First-principles data

r2SCAN+rVV10 gives CaTeBrF (P21/m) a smallest eigenvalue of the plasma frequency tensor of 0.01 eV, a solar absorptivity of a planar surface of 66 %, a plasmonic quality factor −ε<sub>1</sub>/ε<sub>2</sub> at 1550 nm of 4.14, a reflectance R at λ = 1550 nm of 65 % and a variation of reflectance R with polarisation at 1550 nm of 81 points.
DFT (r2SCAN) predicts that hexagonal AlCu<sub>42</sub>Ni<sub>8</sub>Pa<sub>14</sub> (P-6) (wavelength: 633, thickness: 10) has a smallest eigenvalue of the plasma frequency tensor of 0.90 eV, a middle principal plasma frequency normalised by the highest of 0.86, a reflectance R at λ = 633 nm of 51 %, a plasmonic quality factor −ε<sub>1</sub>/ε<sub>2</sub> at 633 nm of 0.00, a CIELAB L* of 76 and an a* (+ red, − green) of 0.00.
DFT (PBEsol) predicts that Heusler InLuPd<sub>2</sub> (Fm-3m) (wavelength: 633, thickness: 10) has a smallest eigenvalue of the plasma frequency tensor of 6.17 eV, a reflectance R at λ = 633 nm of 68 %, a plasmonic quality factor −ε<sub>1</sub>/ε<sub>2</sub> at 633 nm of 1.30, a CIELAB L* of 77, an a* (+ red, − green) of 6 and a CIE b* of 34.
DFT (PBEsol) gives tetragonal BiNa<sub>2</sub>Sn (P4/mmm) (wavelength: 633, thickness: 10) a smallest eigenvalue of the plasma frequency tensor of 2.24 eV, a middle principal plasma frequency normalised by the highest of 1, a photon-energy span of the optically clear window above the lowest-lying plasmon mode of 0.00 eV, a reflectance R at λ = 633 nm of 73 %, a plasmonic quality factor −ε<sub>1</sub>/ε<sub>2</sub> at 633 nm of 4.71 and a CIELAB L* of 90.
DFT (PBEsol) predicts that tetragonal MgS<sub>2</sub>Zr (P4/mmm) (wavelength: 633, thickness: 10) has a smallest eigenvalue of the plasma frequency tensor of 5.46 eV, a middle principal plasma frequency normalised by the highest of 1, a photon-energy span of the optically clear window above the lowest-lying plasmon mode of 0.00 eV, a reflectance R at λ = 633 nm of 59 %, a plasmonic quality factor −ε<sub>1</sub>/ε<sub>2</sub> at 633 nm of 0.92 and a CIELAB L* of 74.
DFT (PBEsol) gives cubic CRu<sub>3</sub>Sc (Pm-3m) (wavelength: 450, thickness: 10) a smallest eigenvalue of the plasma frequency tensor of 4.30 eV, a reflectance R at λ = 450 nm of 61 %, a plasmonic quality factor −ε<sub>1</sub>/ε<sub>2</sub> at 450 nm of 0.00, a CIELAB L* of 76, an a* (+ red, − green) of 1 and a CIE b* of -8.
DFT (PBEsol) gives trigonal Ga<sub>2</sub>Pt<sub>2</sub>Sn (P-3m1) (wavelength: 633, thickness: 10) a smallest eigenvalue of the plasma frequency tensor of 6.09 eV, a middle principal plasma frequency normalised by the highest of 1, a reflectance R at λ = 633 nm of 74 %, a plasmonic quality factor −ε<sub>1</sub>/ε<sub>2</sub> at 633 nm of 0.96, a CIELAB L* of 88 and an a* (+ red, − green) of -3.
r2SCAN+rVV10 predicts that rhombohedral NaS<sub>6</sub>Ta<sub>3</sub> (R32) has a smallest eigenvalue of the plasma frequency tensor of 0.48 eV, a solar absorptivity of a planar surface of 72 %, a plasmonic quality factor −ε<sub>1</sub>/ε<sub>2</sub> at 633 nm of 0.00 and a reflectance R at λ = 633 nm of 21 %.